Calculated properties

Bi$_2$Te$_3$/SnSe bilayer by r2SCAN+rVV10 (remark: unreliable, as it has next to no gap) -> interlayer adhesion energy 19.3 meV/Å^2, interlayer spacing 3.35 Å, interfacial dipole step ΔV 0.104 eV
film of Sm on AlSb(001) by r2SCAN with HSE06 band edges (remark: this method failed a lab check: a barrier's change between two contacts on one III–V crystal; this method failed a lab check: a barrier's change between two nitrides or other such compounds on Si or Ge; 4f levels left out) -> n-SBH 0.457 eV, p-SBH 1.11 eV
rock-salt ScC by DFT-r2SCAN -> shear modulus 77 GPa, Young's modulus E 198 GPa
R-3m Sb(0001) on top of R-3m RbLaS2(0001) by r2SCAN+rVV10 (remark: this method failed a lab check: work of separation) -> interface separation energy 0.202 J m-2
BaHfN$_2$(001) [P4/nmm] deposited on Pb$_2$ZrTiO$_6$(110) [I4mm] [perovskite (100)] by r2SCAN+rVV10 with HSE06 band edges -> E$_v$(BaHfN$_2$) - E$_v$(Pb$_2$ZrTiO$_6$) 0.749 eV
InSe(0001) [R3m] on an InP(111)A [F-43m] substrate, fit 2 by r2SCAN+rVV10 -> interface separation energy 0.525 J m-2, shortest nearest-neighbor distance across the interface 2.36 Å, interface dipole barrier 0.460 eV
SnSb$_2$Te$_4$(0001) [R-3m] on a CuAlTe$_2$(110) [I-42d] substrate by r2SCAN+rVV10 -> interface separation energy 0.169 J m-2, shortest nearest-neighbor distance across the interface 2.80 Å, interface dipole barrier -0.638 eV
KHoS$_2$(10-14) [R-3m] deposited on SiO$_2$(10-10) [P3$_2$21] by r2SCAN+rVV10 with HSE06 band edges (remark: 4f levels left out) -> E$_v$(KHoS$_2$) - E$_v$(SiO$_2$) 2.19 eV, E$_c$(KHoS$_2$) - E$_c$(SiO$_2$) -2.50 eV
film of Sr$_5$Ge$_3$ on Si(001) by DFT-r2SCAN -> specific interface energy γ$_i$ 0.0894 J m-2
CdCl2 on GaS by HSE06 with r2SCAN's spin-orbit shift -> calculated band gap of GaS 3.30 eV, calculated band gap of CdCl$_2$ 5.39 eV
LiCl(100) [Fm-3m] on a CuBS$_2$(101) [I-42d] substrate by r2SCAN+rVV10 -> interface separation energy 0.355 J m-2, shortest nearest-neighbor distance across the interface 2.37 Å, interface dipole barrier -1.43 eV
C2/m Ca3V2O8(100) on Immm LiC(011) by r2SCAN+rVV10 with HSE06 band edges -> E$_v$(Ca$_3$V$_2$O$_8$) - E$_v$(LiC) -1.30 eV, E$_c$(Ca$_3$V$_2$O$_8$) - E$_c$(LiC) -0.942 eV
BaMoO$_4$(001) [I4$_1$/a] deposited on MoSe$_2$(0001) [P6$_3$/mmc] by r2SCAN+rVV10 with HSE06 band edges -> E$_v$(BaMoO$_4$) - E$_v$(MoSe$_2$) -2.66 eV, E$_c$(BaMoO$_4$) - E$_c$(MoSe$_2$) 1.47 eV
CuPN$_2$(100) [I-42d] on a Si$_3$N$_4$(10-10) [P6$_3$/m] substrate by r2SCAN+rVV10 -> interface separation energy 2.65 J m-2, shortest nearest-neighbor distance across the interface 1.64 Å, interface dipole barrier -0.0541 eV
DyH$_2$(110) [Fm-3m] on an Au(110) [Fm-3m] substrate, fit 4 by r2SCAN+rVV10 -> interface separation energy 2.19 J m-2, shortest nearest-neighbor distance across the interface 2.71 Å, contact potential difference Φ(DyH$_2$) − Φ(Au) -3.28 eV
BaZrO$_3$(110) [Pm-3m] deposited on La$_2$Zr$_2$O$_7$(110) [Fd-3m] by r2SCAN+rVV10 with HSE06 band edges -> E$_v$(BaZrO$_3$) - E$_v$(La$_2$Zr$_2$O$_7$) 0.114 eV, E$_c$(BaZrO$_3$) - E$_c$(La$_2$Zr$_2$O$_7$) -0.754 eV
film of LuPd(100) [Pm-3m] on Cu$_2$ZnGeSe$_4$(001) [I-42m] by r2SCAN+rVV10 with HSE06 band edges (remark: this method failed a lab check: a barrier's change between two metals on one substrate) -> n-SBH 0.445 eV, p-SBH 0.351 eV
K$_2$SiF$_6$(110) [Fm-3m] deposited on CuGaSe$_2$(110) [I-42d] by r2SCAN+rVV10 with HSE06 band edges -> E$_v$(K$_2$SiF$_6$) - E$_v$(CuGaSe$_2$) -5.46 eV, E$_c$(K$_2$SiF$_6$) - E$_c$(CuGaSe$_2$) 3.38 eV
AlSiP (space group P3m1, #156) by DFT-r2SCAN -> shear modulus 56 GPa, Young's modulus E 139 GPa
CaBe$_2$As$_2$ (space group P-3m1, #164) by DFT-HSE06 -> calculated minimum direct band gap 2.10 eV, calculated SOC-corrected band gap 1.14 eV
Na$_3$Pd (space group Fm-3m, #225) by DFT-r2SCAN -> interfacial work of adhesion to the α-alumina (0001) surface, computed with r2SCAN 1.84 J m-2
Pm-3m MgPd(110) on Fm-3m Cu(111), fit 3 by r2SCAN+rVV10 -> interface separation energy 2.87 J m-2, shortest nearest-neighbor distance across the interface 2.58 Å, contact potential difference Φ(MgPd) − Φ(Cu) -0.737 eV
AlAs/In$_x$Al$_{1-x}$P (x = 0.4375) interface, (001) orientation, at the in-plane lattice constant of AlAs$_{0.875}$P$_{0.125}$ by HSE06+SOC -> E$_c$(In$_{0.4375}$Al$_{0.5625}$P) - E$_c$(AlAs) -0.0364 eV, E$_v$(AlAs) - E$_v$(In$_{0.4375}$Al$_{0.5625}$P) 0.265 eV, calculated band gap of AlAs 1.95 eV, calculated band gap of In$_{0.4375}$Al$_{0.5625}$P 2.18 eV
film of Pt on InAs(001) by DFT-r2SCAN -> specific interface energy γ$_i$ 0.0331 J m-2